Calculated properties

Compound & Space group & Theory & Result & experimental value \\
\hline
monoclinic Ti$_{5}$CuP$_{2}$ (titanium copper phosphide) & C2 & r2SCAN meta-GGA & V/N 14.7 A^3/atom & - \\
trigonal LuZnON & P3m1 & HSE06 hybrid DFT & theoretical smallest direct band-gap energy E$_{g}$,dir 3.16 eV & - \\
Mn2FeCo2Ge & P-3m1 & r2SCAN meta-GGA & maximum atomic magnetic moment μ$_{max}$ 3.20 Bohr magnetons; magnetization 1.34 T; Fermi-level spin polarization magnitude 100 %; magnetic energy difference ΔE = E$_{other}$ − E$_{FM}$ (lowest-energy other order) 29.8 meV per magnetic atom & - \\
tetragonal zinc difluoride & I$\bar{4}$2d & DFT (PBE) & mass density 2.32 g/cm³; signed distance to the hull of all other phases (positive above) 89 meV/atom; atomization energy per atom 3.35 eV per atom & ZnF2 (P42/mnm): cohesive energy = 244.8 kcal/mol (298 K, atomization enthalpy); ZnF2 (tetragonal, P42/mnm): density = 4.9 g/cm³ \\
orthorhombic Ta$_{3}$Ru$_{2}$IrB$_{3}$ (tantalum ruthenium iridium boride) & Pmma & DFT (PBE) & mass density 14.42 g/cm³; signed distance to the hull of all other phases (positive above) 72 meV/atom; atomization energy per atom 7.71 eV per atom; DOS at the Fermi level 0.67 per eV per atom & - \\
orthorhombic CrPSe$_{2}$S & Fdd2 & DFT (PBE) & mass density 4.07 g/cm³; signed distance to the hull of all other phases (positive above) 44 meV/atom; atomization energy per atom 3.52 eV per atom & - \\
orthorhombic BaLa$_{2}$O$_{4}$ (barium lanthanum oxide) & Cmcm & r2SCAN meta-GGA & net magnetic moment μ 0.00 μB per atom & - \\
LiFeF4 & I41md & r2SCAN+U & maximum altermagnetic spin splitting 0.26 eV; mean altermagnetic spin-splitting energy ⟨ΔE⟩ 0.054 eV & - \\
orthorhombic HfNb$_{2}$B$_{2}$C & Cmmm & r2SCAN meta-GGA & net magnetic moment μ 0.00 μB per atom & - \\
rhombohedral trifluorosulfonium tetrafluoroborate & R3m & PBE+D3 & net magnetic moment μ 0.00 μB per atom & - \\
tetragonal intermetallic Mn$_{2}$Ir & I4/mmm & r2SCAN meta-GGA & V/N 14.1 A^3/atom & - \\
rhombohedral NaAcO$_{2}$ (sodium actinium oxide) & R$\bar{3}$m & r2SCAN meta-GGA & clamped-ion permittivity ε$_{∞}$ computed with the r2SCAN functional 3.66 & - \\